Calculated properties

When Ca2Rh3Pd (R-3m) is calculated with GGA-PBEsol, the incompressibility is 134 GPa.

We ran PET-MAD-S 1.6 (machine-learned potential) on AgPt3Cu2Al2 (Fmmm) and found that its incompressibility is 168 GPa.

When Cu2Al2SeSTe2 (C2) is calculated with PET-OMat-S (machine-learned potential), the incompressibility is 57 GPa.

When AlInPSb (Cm) is calculated with GGA-PBEsol, the incompressibility is 60 GPa.

When RuCo2Ag (P3m1) is calculated with PET-OMat-S (machine-learned potential), the incompressibility is 168 GPa.

When Cu3InSb (P-6m2) is calculated with HSE, the incompressibility is 77 GPa.

When LiGaC (F-43m) is calculated with GGA-PBEsol, the incompressibility is 129 GPa.

When NaLaAuAs (F-43m) is calculated with PET-OMat-S (machine-learned potential), the incompressibility is 53 GPa.